Nb5Co4Ru2Pt [Imm2] / r²SCAN / average distance between Co and its 13 nearest neighbours: 2.803 Å